Crystal; Symmetry; System; Functional; Remark; Result
Ba2Pd4AuGe3; P-4m2; -; optPBE-vdW; -; density of states N(E) averaged over approximately EF ± 0.4 eV 0.526 states/eV per atom
γ-PbGe4O9; -; neutral V(Ge) defect (site 1 of 3), calculated in a cell of 28 atoms; TASK; -; "net μ_spin per cell 2 μ_B; largest local spin magnetic moment μ_spin 0.362 μ_B"
In3PdCa3Ge2; P31m, trigonal; Al(Ge) defect, substitution level 1/6; r2SCAN+SOC; -; density of states N(E) averaged over approximately EF ± 0.4 eV 0.368 states/eV per atom
B6As5Sb; Pm; Ga substituting for B (site 6 of 6), 1 in 24; HSE06 hybrid DFT; -; ΔE_sub 0.64 eV
IrRuTaMg; F-43m, cubic; Al(Mg) defect, substitution level 1/8; r2SCAN meta-GGA; -; "lattice constant a 6.227 Å; mean dopant–neighbour distance over the 8 closest atoms 2.670 Å; relative change in volume per atom -0.361 %"
In3ZnPd4Ba2; C222, orthorhombic; -; HSE06 hybrid DFT; -; density of states N(E) averaged over approximately EF ± 0.4 eV 0.436 states/eV per atom
Ag5Au(10-10) surface; P-62m, hexagonal; 8.6 Å thick film; DFT (PBEsol); -; electron work function 4.32 eV
InPtMg2Sr(100) surface; I4mm, tetragonal; 6.6 Å thick film; DFT-LDA; -; electron work function 2.98 eV
Cu4AuEr; F-43m, cubic; Zn(Cu) defect, with 25% zinc; DFT (PBEsol); -; "lattice constant a 7.058 Å; mean dopant–neighbour distance over the 6 closest atoms 2.493 Å; relative change in volume per atom 2.310 %"
GaIn3Se2S2; Pm, monoclinic; neutral In(Ga) defect (next to 1 In and 3 S), 32-atom cell, chemical potentials of the pure elements; rVV10; -; formation energy E_f 0.05 eV
In6Ir; P4/mmm, tetragonal; Cu(Ir) defect, substitution level 1/4; SG4; -; density of states N(E) averaged over approximately EF ± 0.4 eV 0.481 states/eV per atom
GaCoRhNb; I-4m2, tetragonal; neutral Nb(Rh) defect, 32-atom cell, chemical potentials of the pure elements; r2SCAN meta-GGA; -; formation energy E_f 1.99 eV
AlMoWTi; F-43m, cubic; neutral V(W) defect, 32-atom cell, chemical potentials of the pure elements; optB86b-vdW; doubtful: it includes the strain energy of another functional's geometry; formation energy E_f 1.70 eV
ScY3La12; P4/mmm, tetragonal; neutral V(La) defect (site 3 of 5), 32-atom cell, chemical potentials of the pure elements; r2SCAN meta-GGA; -; formation energy E_f 1.74 eV
HgSn2Pb2S5(010) surface; Cm, monoclinic; 8.3 Å thick film; HSE06 hybrid DFT; -; conduction band minimum below the vacuum level 3.04 eV
GaCuZr(100) surface; Pnma, orthorhombic; 12.9 Å thick film; HSE06 hybrid DFT; -; computed electronic band gap 0.00 eV
CsLu2Br7; Cmmm; -; r2SCAN meta-GGA; -; volume 34.9 Å3/atom
Pt3Ni2Co2Mn; Cm, monoclinic; -; WC; -; "density of states N(E) averaged over approximately EF ± 0.4 eV 1.095 states/eV per atom; electron spin polarization in an energy window around EF -49.96 %; largest local spin magnetic moment μ_spin 3.656 μ_B"
GaAgLa6(100) surface; I4/mmm, tetragonal; 10.6 Å thick film; DFT (PBEsol); -; density of states N(E) averaged over approximately EF ± 0.2 eV 1.157 states/eV per atom
BaSbAs; P21/m; (010) surface, 6.4 Å film; HSE06 hybrid DFT; doubtful: it includes the strain energy of another functional's geometry; surface energy 0.59 J/m^2
K5HBr4(001) surface; I4/mmm, tetragonal; 16.0 Å thick film; optB88-vdW; -; conduction band minimum below the vacuum level 0.82 eV
blue gold (In2Au); -; Hg(Au) defect, substitution level 1/8; PET-OMat-S (machine-learned potential); -; ΔE_sub 1.03 eV
Al2GaN2P; P3m1, trigonal; neutral V(N) defect (next to 1 Al and 3 Ga), calculated in a cell of 24 atoms; r2SCAN-L; -; density of states N(E) averaged over approximately EF ± 0.4 eV 0.162 states/eV per atom
NbTa2B4; P1, triclinic; -; RPA@r2SCAN; -; excess enthalpy over a mechanical mixture of Immm Ta3B4 and Immm Nb3B4 2.276 meV/atom
CaHgBr2; R-3m; -; r2SCAN meta-GGA; doubtful; electron band mass 0.52 m_0
BiSnSrBaO6; F-43m, cubic; -; HSE06 hybrid DFT; doubtful: it includes the strain energy of another functional's geometry; formation energy per atom -1.98 eV per atom
α-GaAgO2; -; Fe(Ga) defect, substitution level 1/13; r2SCAN+rVV10; -; ΔE_sub 1.41 eV
Cu2CdSiS2Se2; Fmm2; -; BEEF-vdW; doubtful: it includes the strain energy of another functional's geometry; formation energy per atom -0.45 eV per atom
CuMo4Nb5; P4/mmm, tetragonal; neutral V(Mo) defect (8-fold site), calculated in a cell of 40 atoms; r2SCAN+SOC; -; density of states N(E) averaged over approximately EF ± 0.4 eV 0.820 states/eV per atom
Ga2AlLi3O6; C2/m, monoclinic; neutral Ga(Li) defect (site 2 of 2), calculated in a cell of 36 atoms; RS-DDH; -; "computed max. energy gap near EF 4.005 eV; computed occupied-unoccupied gap 3.493 eV"
Nb2Si(101) surface; I4/mcm, tetragonal; 3.9 Å thick film; PET-OMat-S (machine-learned potential); -; surface energy 2.23 J/m^2
WHf3C4(010) surface; C2/m, monoclinic; 8.0 Å thick film; r2SCAN+SOC; doubtful: it includes the strain energy of another functional's geometry; surface energy 3.31 J/m^2